Calculated properties

Compound & Symmetry & Case & Method & Remark & ΔE$_f$ [eV/atom] \\
\hline
Hf2Sn3S4Se6 & P3m1 & - & HSE06+D3(BJ) & doubtful: it includes the strain energy of another functional's geometry & -0.96 \\
Rb$_2$NiH$_4$ & I4/mmm & - & SCAN & doubtful: it includes the strain energy of another functional's geometry & -0.25 \\
Li$_4$RhAg$_3$ & R-3m & - & DFT (PBEsol) & - & -0.11 \\
Cr$_3$AlN$_2$ & P6$_3$/mmc & - & HSE06 hybrid DFT & - & -0.38 \\
perovskite potassium trifluoromagnesate & - & - & PBEsol+SOC & doubtful: it includes the strain energy of another functional's geometry & -3.32 \\
ZrSnSe$_4$ & P2/m & - & DFT-LDA & doubtful: it includes the strain energy of another functional's geometry & -0.77 \\
Ti$_2$BAs & Cmcm & - & HSE06 hybrid DFT & - & -0.84 \\
V$_4$N & Pm-3m & - & DFT-LDA & - & -0.61 \\
C$_7$H$_{10}$O$_5$ & P1 & - & HSE06 hybrid DFT & doubtful: it includes the strain energy of another functional's geometry & -0.53 \\
Au$_7$Li & I4/mmm & - & BEEF-vdW & - & -0.17 \\
Ti$_2$WAl & P4/mmm & - & SCAN & - & -0.31 \\
LaNiAl & P-62m & - & MACE-MPA-0 (machine-learned potential) & - & -0.52 \\
Nb2Co2GeTi & Pmc21 & - & DFT (PBEsol) & - & -0.25 \\
AgAuGa$_2$S$_4$ & P222$_1$ & - & PET-OMat-S+D3(BJ) (machine-learned potential) & - & -0.50 \\
Ga$_3$Al$_2$N$_4$As & Cm & - & SevenNet-0 (machine-learned potential) & - & -0.58 \\
Sn$_6$In$_6$P$_2$N & C2/m & - & SG4 & doubtful: it includes the strain energy of another functional's geometry & 0.06 \\
Ti2Ir2In & P4/mbm & - & MACE-MPA-0 (machine-learned potential) & - & -0.68 \\
YReNi$_4$ & F-43m & - & DFT (PBEsol) & - & 0.01 \\
Mg$_2$La$_2$Sb$_2$As & I4/mmm & - & DFT (PBEsol) & - & -0.80 \\
K2ScTlCl6 & R3 & R3 order with 20% unlike pairs & PET-OMat-S (machine-learned potential) & - & -2.04 \\
Ta$_4$Cr$_2$C$_3$ & P3m1 & - & DFT-LDA & doubtful: it includes the strain energy of another functional's geometry & -0.39 \\
MgLa$_2$SiSe$_6$ & R-3 & - & SevenNet-0 (machine-learned potential) & - & -1.22 \\
WNbS$_4$ & P-6m2 & - & r2SCAN+D3(BJ) & - & -1.11 \\
Ga$_6$N$_2$P$_3$Sb & Pm & - & DFT (PBEsol) & - & -0.20 \\